Within DFT-PBEsol, Pd2PoTe [P-6m2] is found to have a mass density of 10.42 g/cc, an energy above the lowest-energy combination of other phases of 4 meV/atom and an electronic density of states at the Fermi level N(E_F) of 0.49 per eV per atom. Within r²SCAN+rVV10, cesium lead phosphide (CsPbP) [P63mc] is found to have a mass density of 5.87 g/cc, an energy above the lowest-energy combination of other phases of 55 meV/atom and a cohesive energy of 2.88 eV atom⁻¹. chromium iron silicide (CrFe3Si2) [P-3m1] was studied in DFT-r2SCAN, where its mass density equals 7.24 g/cc, its energy above the lowest-energy combination of other phases equals 69 meV/atom and its cohesive energy equals 4.63 eV atom⁻¹. Li6Cu16Si7 [Fm-3m] was studied in DFT-r2SCAN, where its mass density equals 5.53 g/cc, its energy above the lowest-energy combination of other phases equals -25 meV/atom, its cohesive energy equals 3.82 eV atom⁻¹ and its electronic density of states at the Fermi level N(E_F) equals 0.31 per eV per atom. vanadium chromium manganese silicide (V2CrMnSi) [R3m] was studied in DFT-r2SCAN, where its mass density equals 6.24 g/cc, its energy above the lowest-energy combination of other phases equals 78 meV/atom, its cohesive energy equals 4.45 eV atom⁻¹ and its electronic density of states at the Fermi level N(E_F) equals 0.00 per eV per atom. Within DFT-r2SCAN, CsCdSb [P4/nmm] is found to have a mass density of 5.47 g/cc, an energy above the lowest-energy combination of other phases of -68 meV/atom, a cohesive energy of 1.96 eV atom⁻¹ and an electronic density of states at the Fermi level N(E_F) of 0.10 per eV per atom. Within DFT-r2SCAN, HgTe6 [C2] is found to have a mass density of 6.54 g/cc, an energy above the lowest-energy combination of other phases of 16 meV/atom and a cohesive energy of 2.05 eV atom⁻¹. Within r²SCAN+U, Cu3CoRh2O6 [P-3m1] is found to have a mass density of 6.88 g/cc and an energy above the lowest-energy combination of other phases of 29 meV/atom.